Computed values

Q: What does SevenNet-l3i5 (machine-learned potential) give for Sn_Mg in rhombohedral In3MgCa4 in R-3m (1 in 4)?
A: The substitutional energy is -1.00 eV.

Task: estimate the MACE-MPA-0 (machine-learned potential) result for N_S (next to 1 Cu and 3 Ti) in rhombohedral CrTi3Cu2S8 in R-3m (1 in 16) (remark: not the ground state).
Answer: substitutional energy 0.64 eV

Task: estimate the SevenNet-0 (machine-learned potential) result for Cr_Nb in cubic SnNb3 (1 in 24).
Answer: substitutional energy 0.56 eV

Q: What does r2SCAN meta-GGA give for Re_V in orthorhombic V2Zn3O8 in Cmce (1 in 4) (remark: doubtful)?
A: The substitutional energy is 4.89 eV.

Q: What does r2SCAN meta-GGA give for Al substituting for Si in GeSiC3 in R-3m (1 in 8)?
A: The substitutional energy is 0.71 eV.

Q: What does r2SCAN meta-GGA give for Al substituting for Mg (next to 3 Se and 1 Te) in Mg2Cd4Se5Te in P3m1 (1 in 8)?
A: The substitutional energy is 2.29 eV.

Task: estimate the HSE06 hybrid DFT result for Se substituting for Sb (site 2 of 3) in In5As2Sb3 in Cm (1 in 9) (remark: doubtful).
Answer: substitutional energy -0.08 eV

Q: What does r2SCAN+rVV10 give for Ag_Ru in cubic PdRuYLa in F-43m (1 in 8) (remark: doubtful)?
A: The substitutional energy is -0.24 eV.

Q: What does DFT (PBEsol) give for Si substituting for In in Mg2Ni3In3 in P63/mcm (1 in 12)?
A: The substitutional energy is -0.51 eV.

Task: estimate the r2SCAN meta-GGA result for Pd_Pt in hexagonal Pt3Sc3Mg2 in P6_3/mcm (1 in 12).
Answer: substitutional energy 0.92 eV

Q: What does r2SCAN meta-GGA give for Cd substituting for Y in A-type Y2O3 in P-3m1 (1 in 18)?
A: The substitutional energy is 8.50 eV.

Task: estimate the AM05 result for Mo_Re (site 2 of 3) in monoclinic Re6Cs4Se13 in C2/c (1 in 12) (remark: doubtful: it includes the strain energy of another functional's geometry).
Answer: substitutional energy -0.37 eV